## rhombohedral Y2GaTe (space group R-3m), (11-20)-oriented surface, 10.1 Å slab
rev-vdW-DF2 results
work function Φ: 3.35 eV

## HfTi3Br10I2 (space group Cm)
rVV10 results
mean atomic volume: 30.4 Å3/atom

## rhombohedral Mg2Cd3S5 (space group R3m), Cu substituting for Mg (site 1 of 2), 1 in every 8 substituted
DD-RSH-CAM results
remark: doubtful
theoretical maximum gap around the Fermi energy: 3.364 eV

## AlCl3 (space group R-3), sheet, 2 layers
HSE06+D3 results
E_vac − E_CBM: 1.85 eV

## tetragonal HfNbZn2 (space group P4/mmm), Ta substituting for Hf, 1 in every 8 substituted
PET-OMat-S (machine-learned potential) results
ΔE_sub: 0.39 eV

## hexagonal CuAuO2 (space group P63/mmc), (10-10)-oriented surface, 7.7 Å slab
DFT-HSE06 results
remark: doubtful
work function Φ: 6.24 eV

## monoclinic Ga4Se3S (space group Cm), atomically thin sheet, 2L
r²SCAN+D3(BJ) results
cleaving energy: 0.27 J/m^2

## Zr3S2Te4 (space group P3m1)
rVV10 results
density of states within about 0.4 eV of the Fermi energy: 0.330 states/eV per atom
isotropic shear modulus μ (Hill approximation): 18.64 GPa
VRH Young's modulus: 46.66 GPa
C11: 81.55 GPa
C12: 19.95 GPa
C13: 13.63 GPa

## Sr3PtSn3 (space group P-1)
DFT-PBEsol results
density of states within about 0.4 eV of the Fermi energy: 0.449 states/eV per atom

## triclinic Ni2SeTe2 (space group P-1), (001)-oriented surface, 19.9 Å slab
DFT-r2SCAN results
avg. NN distance r_NN: 2.418 Å
height difference between the highest and lowest nuclei in the film: 18.59 Å
smallest interatomic separation: 2.316 Å

## monoclinic BaLaAgS3 (space group P21/m), neutral vacancy on the S sublattice (6-fold site), 24-site supercell, all Δμ = 0 relative to the elemental phases
MS0 results
remark: doubtful: it includes the strain energy of another functional's geometry
formation energy E_f: 3.42 eV

## rhombohedral Ba3MgLa3Se8 (space group R-3m), neutral antisite Mg on the Se sublattice (5-fold site), 30-atom supercell
DFT-r2SCAN results
density of states within about 0.4 eV of the Fermi energy: 0.358 states/eV per atom

## CaMg6Cu6 (space group P6/mmm)
HSE12 results
density of states within about 0.4 eV of the Fermi energy: 0.317 states/eV per atom

## tetragonal Cu2HgO4 (space group I41/amd), neutral antisite Hg on the Cu sublattice, 28-atom supercell
DFT-r2SCAN results
cell spin magnetic moment: 1 Bohr magnetons
maximum spin magnetic moment on a single atom: 0.225 Bohr magnetons

## tetragonal NaMg2AlSe4 (space group I-42m), (100)-oriented surface, 15.7 Å slab
DFT-r2SCAN results
E_surf: 0.67 J/m^2

## Sr3YZn4 (space group P4/mmm), (110) surface, 7.9 Å film
DFT-HSE06 results
remark: doubtful
density of states within about 0.2 eV of the Fermi energy: 0.794 states/eV per atom